First-principles data

formula  symmetry  case  method  remark  result
β-Si3N4  P63/m  Hf on Si's site next to interstitial O, net spin 0 μB at charge 0 and 1 μB at charge -1  HSE06 hybrid DFT  a lower electronic state was found; one charge is never the lowest (negative U); such values missed their lab check  lattice relaxation energy in charge state 0, starting from the relaxed structure of charge state -1 2.68 eV; lattice relaxation energy in charge state -1, starting from the relaxed structure of charge state 0 2.93 eV
HZO  Pc, #7  nearest-neighbor F(O)–H(i) pair, on the O site with 1 Hf + 2 Zr neighbours at a mean 2.11 Å, net spin 1 μB at charge +1 and 0 μB at charge 0, in a metastable form at charge 0  HISS  one charge is never the lowest (negative U); from an extrapolated curve; such values missed their lab check  lattice relaxation energy in charge state 0, starting from the relaxed structure of charge state +1 1.39 eV; Huang–Rhys factor S for relaxation in charge state 0 from the geometry of charge state +1 44
rhombohedral lanthanum aluminate  R-3c, #167  V(Al) center, net spin 0 μB at charge -1 and 1 μB at charge -2  HSE06 hybrid DFT  one charge is never the lowest (negative U); from an extrapolated curve; such values missed their lab check  lattice relaxation energy in charge state -1, starting from the relaxed structure of charge state -2 2.03 eV; lattice relaxation energy in charge state -2, starting from the relaxed structure of charge state -1 4.96 eV
hexagonal La2O3  P-3m1  C on La's site, net spin 1 μB at charge -4 and 0 μB at charge -5  HISS  the same atoms are lower as another defect; an unsure charge correction; such values missed their lab check  lattice relaxation energy in charge state -4, starting from the relaxed structure of charge state -5 1.10 eV; Huang–Rhys factor S for relaxation in charge state -4 from the geometry of charge state -5 51; effective phonon energy at charge -4, -4/-5 configuration coordinate 17 meV; lattice relaxation energy in charge state -5, starting from the relaxed structure of charge state -4 1.05 eV; Huang–Rhys factor S for relaxation in charge state -5 from the geometry of charge state -4 37; effective phonon energy at charge -5, -4/-5 configuration coordinate 23 meV
silicon  -  nearest-neighbor Sb(Si)–Sb(Si) pair, net spin 0 μB at charge +2 and 1 μB at charge +1  r2SCAN meta-GGA  the pair isn't bound at some charges; depends on the cell's size; such values missed their lab check  lattice relaxation energy in charge state +2, starting from the relaxed structure of charge state +1 0.01 eV; Huang–Rhys factor S for relaxation in charge state +2 from the geometry of charge state +1 0.36; effective phonon energy at charge +2, +2/+1 configuration coordinate 27 meV; lattice relaxation energy in charge state +1, starting from the relaxed structure of charge state +2 0.01 eV; Huang–Rhys factor S for relaxation in charge state +1 from the geometry of charge state +2 0.35; effective phonon energy at charge +1, +2/+1 configuration coordinate 25 meV
cubic BAs  F-43m  Ni on B's site, net spin 3 μB at charge 0 and 2 μB at charge -1  r2SCAN meta-GGA  such values missed their lab check  lattice relaxation energy in charge state 0, starting from the relaxed structure of charge state -1 0.15 eV; Huang–Rhys factor S for relaxation in charge state 0 from the geometry of charge state -1 7.9; effective phonon energy at charge 0, 0/-1 configuration coordinate 19 meV; lattice relaxation energy in charge state -1, starting from the relaxed structure of charge state 0 0.14 eV; Huang–Rhys factor S for relaxation in charge state -1 from the geometry of charge state 0 7.5; effective phonon energy at charge -1, 0/-1 configuration coordinate 19 meV
beta-gallium oxide  -  nearest-neighbor Zn(Ga)–H(i) pair, on the Ga site with 4 O neighbours at a mean 1.84 Å, net spin 1 μB at charge +1 and 0 μB at charge 0  DD-r2SCAN  such values missed their lab check  lattice relaxation energy in charge state +1, starting from the relaxed structure of charge state 0 1.19 eV; Huang–Rhys factor S for relaxation in charge state +1 from the geometry of charge state 0 31; effective phonon energy at charge +1, +1/0 configuration coordinate 32 meV; lattice relaxation energy in charge state 0, starting from the relaxed structure of charge state +1 1.44 eV; Huang–Rhys factor S for relaxation in charge state 0 from the geometry of charge state +1 34; effective phonon energy at charge 0, +1/0 configuration coordinate 38 meV
wurtzite GaN  P63mc  Ca on Ga's site next to a vacancy of Ga, net spin 2 μB at charge -2 and 1 μB at charge -3  HSE06 hybrid DFT  one charge is never the lowest (negative U); the pair isn't bound at some charges; such values missed their lab check  lattice relaxation energy in charge state -2, starting from the relaxed structure of charge state -3 0.51 eV; Huang–Rhys factor S for relaxation in charge state -2 from the geometry of charge state -3 12; effective phonon energy at charge -2, -2/-3 configuration coordinate 35 meV; lattice relaxation energy in charge state -3, starting from the relaxed structure of charge state -2 0.61 eV; Huang–Rhys factor S for relaxation in charge state -3 from the geometry of charge state -2 14; effective phonon energy at charge -3, -2/-3 configuration coordinate 38 meV
4H-SiC  P63mc  O on C's site next to a vacancy of C, on the hexagonal site of C and the quasi-cubic site of C, net spin 0 μB at charge +2 and 1 μB at charge +1  DD-r2SCAN  such values missed their lab check  lattice relaxation energy in charge state +2, starting from the relaxed structure of charge state +1 0.55 eV; Huang–Rhys factor S for relaxation in charge state +2 from the geometry of charge state +1 12; effective phonon energy at charge +2, +2/+1 configuration coordinate 40 meV; lattice relaxation energy in charge state +1, starting from the relaxed structure of charge state +2 0.60 eV; Huang–Rhys factor S for relaxation in charge state +1 from the geometry of charge state +2 12; effective phonon energy at charge +1, +2/+1 configuration coordinate 43 meV
α-alumina  R-3c, #167  As(Al) center, net spin 0 μB at charge 0 and 1 μB at charge -1  r2SCAN meta-GGA  such values missed their lab check  lattice relaxation energy in charge state 0, starting from the relaxed structure of charge state -1 1.96 eV; Huang–Rhys factor S for relaxation in charge state 0 from the geometry of charge state -1 58; effective phonon energy at charge 0, 0/-1 configuration coordinate 29 meV; lattice relaxation energy in charge state -1, starting from the relaxed structure of charge state 0 2.36 eV; Huang–Rhys factor S for relaxation in charge state -1 from the geometry of charge state 0 79; effective phonon energy at charge -1, 0/-1 configuration coordinate 26 meV
anatase titanium dioxide  -  Co(Ti) center, net spin 2 μB at charge +1 and 1 μB at charge 0  DD-r2SCAN  the same atoms are lower as another defect; a lower electronic state was found; such values missed their lab check  lattice relaxation energy in charge state +1, starting from the relaxed structure of charge state 0 0.97 eV; Huang–Rhys factor S for relaxation in charge state +1 from the geometry of charge state 0 24; effective phonon energy at charge +1, +1/0 configuration coordinate 34 meV; lattice relaxation energy in charge state 0, starting from the relaxed structure of charge state +1 1.28 eV; Huang–Rhys factor S for relaxation in charge state 0 from the geometry of charge state +1 25; effective phonon energy at charge 0, +1/0 configuration coordinate 45 meV
α-quartz silica  -  nearest-neighbor C(Si)–Ge(Si) pair, net spin 1 μB at charge +1 and 0 μB at charge 0  r2SCAN meta-GGA  from an extrapolated curve; such values missed their lab check  lattice relaxation energy in charge state +1, starting from the relaxed structure of charge state 0 1.59 eV
zinc oxide  -  Ir(Zn) center, net spin 2 μB at charge +1 and 3 μB at charge 0  HSE06 hybrid DFT  a lower electronic state was found; such values missed their lab check  lattice relaxation energy in charge state +1, starting from the relaxed structure of charge state 0 1.51 eV
monoclinic hafnium oxide  P21/c, #14  nearest-neighbor Sn(Hf)–Li(i) pair, net spin 1 μB at charge 0 and 0 μB at charge -1, in a metastable form at charge 0  HISS  one charge is never the lowest (negative U); such values missed their lab check  lattice relaxation energy in charge state 0, starting from the relaxed structure of charge state -1 1.28 eV; Huang–Rhys factor S for relaxation in charge state 0 from the geometry of charge state -1 26; effective phonon energy at charge 0, 0/-1 configuration coordinate 44 meV; lattice relaxation energy in charge state -1, starting from the relaxed structure of charge state 0 1.26 eV; Huang–Rhys factor S for relaxation in charge state -1 from the geometry of charge state 0 26; effective phonon energy at charge -1, 0/-1 configuration coordinate 43 meV
cassiterite (tin dioxide)  -  C(O) center, net spin 0 μB at charge +6 and 1 μB at charge +5  HISS  it has rearranged away from the named sites; the same atoms are lower as another defect; one charge is never the lowest (negative U); an unsure charge correction; such values missed their lab check  lattice relaxation energy in charge state +6, starting from the relaxed structure of charge state +5 1.10 eV; Huang–Rhys factor S for relaxation in charge state +6 from the geometry of charge state +5 38; effective phonon energy at charge +6, +6/+5 configuration coordinate 24 meV; effective phonon energy at charge +5, +6/+5 configuration coordinate 22 meV; photoluminescence linewidth at 0 K for recombination of a valence-band hole with the defect in charge state +5 0.49 eV
gallium phosphide  -  P(i) center, net spin 1 μB at charge 0 and 0 μB at charge -1  r2SCAN meta-GGA  such values missed their lab check  lattice relaxation energy in charge state 0, starting from the relaxed structure of charge state -1 0.26 eV; Huang–Rhys factor S for relaxation in charge state 0 from the geometry of charge state -1 21; effective phonon energy at charge 0, 0/-1 configuration coordinate 12 meV; lattice relaxation energy in charge state -1, starting from the relaxed structure of charge state 0 0.27 eV; Huang–Rhys factor S for relaxation in charge state -1 from the geometry of charge state 0 16; effective phonon energy at charge -1, 0/-1 configuration coordinate 16 meV
m-zirconia  -  N(i) center, net spin 0 μB at charge -1 and 1 μB at charge -2  r2SCAN meta-GGA  a lower electronic state was found; one charge is never the lowest (negative U); such values missed their lab check  lattice relaxation energy in charge state -1, starting from the relaxed structure of charge state -2 2.95 eV
Ge4SeS3  P-1  Nb on Ge's site, an ordered alloy, on the 2i site with 3 S neighbours at a mean 2.44 Å  DD-RSH-CAM  unreliable, as a larger cell changes the relaxation energy greatly  reorganization energy for electron capture by the q = +1 defect 0.42 eV; mean phonon energy ħω for electron capture at q = +1 19 meV
calcium fluoride  Fm-3m, #225  Y(Ca) center, net spin 0 μB at charge +1 and 1 μB at charge 0  HSE06 hybrid DFT  one charge is never the lowest (negative U); from an extrapolated curve; such values missed their lab check  lattice relaxation energy in charge state 0, starting from the relaxed structure of charge state +1 1.55 eV; Huang–Rhys factor S for relaxation in charge state 0 from the geometry of charge state +1 36
rutile germanium dioxide  -  Co(Ge) center, net spin 2 μB at charge -1 and 3 μB at charge -2, in a metastable form at charge -1  r2SCAN meta-GGA  a lower electronic state was found; such values missed their lab check  lattice relaxation energy in charge state -1, starting from the relaxed structure of charge state -2 0.93 eV; Huang–Rhys factor S for relaxation in charge state -1 from the geometry of charge state -2 13; effective phonon energy at charge -1, -1/-2 configuration coordinate 65 meV; lattice relaxation energy in charge state -2, starting from the relaxed structure of charge state -1 0.98 eV; Huang–Rhys factor S for relaxation in charge state -2 from the geometry of charge state -1 14; effective phonon energy at charge -2, -1/-2 configuration coordinate 64 meV
aluminum nitride  -  Li(Al) center, net spin 1 μB at charge -1 and 0 μB at charge -2  DD-r2SCAN  such values missed their lab check  lattice relaxation energy in charge state -1, starting from the relaxed structure of charge state -2 0.85 eV; Huang–Rhys factor S for relaxation in charge state -1 from the geometry of charge state -2 12; effective phonon energy at charge -1, -1/-2 configuration coordinate 62 meV; lattice relaxation energy in charge state -2, starting from the relaxed structure of charge state -1 0.97 eV; Huang–Rhys factor S for relaxation in charge state -2 from the geometry of charge state -1 13; effective phonon energy at charge -2, -1/-2 configuration coordinate 70 meV
InGaZnO4  P2/m  Hf on In's site next to a vacancy of Ga, with its cations ordered, on the In site with 6 O neighbours at a mean 2.19 Å, net spin 0 μB at charge +2 and 1 μB at charge +1, in a metastable form at charge +2 and +1  DD-r2SCAN  the same atoms are lower as another defect; the spin is unsure; may be a broken-symmetry spin state; such values missed their lab check  lattice relaxation energy in charge state +2, starting from the relaxed structure of charge state +1 1.06 eV; Huang–Rhys factor S for relaxation in charge state +2 from the geometry of charge state +1 39; effective phonon energy at charge +2, +2/+1 configuration coordinate 22 meV; lattice relaxation energy in charge state +1, starting from the relaxed structure of charge state +2 1.39 eV; Huang–Rhys factor S for relaxation in charge state +1 from the geometry of charge state +2 42; effective phonon energy at charge +1, +2/+1 configuration coordinate 29 meV
zinc-blende boron nitride  -  Cr(B) center, net spin 2 μB at charge +1 and 3 μB at charge 0  r2SCAN meta-GGA  such values missed their lab check  lattice relaxation energy in charge state +1, starting from the relaxed structure of charge state 0 0.61 eV; Huang–Rhys factor S for relaxation in charge state +1 from the geometry of charge state 0 8.7; effective phonon energy at charge +1, +1/0 configuration coordinate 59 meV; lattice relaxation energy in charge state 0, starting from the relaxed structure of charge state +1 0.60 eV; Huang–Rhys factor S for relaxation in charge state 0 from the geometry of charge state +1 8.3; effective phonon energy at charge 0, +1/0 configuration coordinate 61 meV
zircon-type hafnium silicate  -  vanadium-on-Hf substitution, net spin 0 μB at charge +1 and 1 μB at charge 0  HISS  such values missed their lab check  lattice relaxation energy in charge state +1, starting from the relaxed structure of charge state 0 0.88 eV; Huang–Rhys factor S for relaxation in charge state +1 from the geometry of charge state 0 17; effective phonon energy at charge +1, +1/0 configuration coordinate 41 meV; lattice relaxation energy in charge state 0, starting from the relaxed structure of charge state +1 0.95 eV; Huang–Rhys factor S for relaxation in charge state 0 from the geometry of charge state +1 18; effective phonon energy at charge 0, +1/0 configuration coordinate 42 meV
magnesium oxide  -  Ag(Mg) center, net spin 2 μB at charge +1 and 1 μB at charge 0  r2SCAN meta-GGA  such values missed their lab check  lattice relaxation energy in charge state +1, starting from the relaxed structure of charge state 0 0.98 eV; Huang–Rhys factor S for relaxation in charge state +1 from the geometry of charge state 0 14; effective phonon energy at charge +1, +1/0 configuration coordinate 58 meV; lattice relaxation energy in charge state 0, starting from the relaxed structure of charge state +1 1.09 eV; Huang–Rhys factor S for relaxation in charge state 0 from the geometry of charge state +1 16; effective phonon energy at charge 0, +1/0 configuration coordinate 61 meV
diamond (carbon)  -  nearest-neighbor V(C)–H(i) pair, net spin 2 μB at charge -1 and 1 μB at charge -2  DD-r2SCAN  such values missed their lab check  lattice relaxation energy in charge state -1, starting from the relaxed structure of charge state -2 0.14 eV; Huang–Rhys factor S for relaxation in charge state -1 from the geometry of charge state -2 1.5; effective phonon energy at charge -1, -1/-2 configuration coordinate 89 meV; lattice relaxation energy in charge state -2, starting from the relaxed structure of charge state -1 0.13 eV; Huang–Rhys factor S for relaxation in charge state -2 from the geometry of charge state -1 1.5; effective phonon energy at charge -2, -1/-2 configuration coordinate 89 meV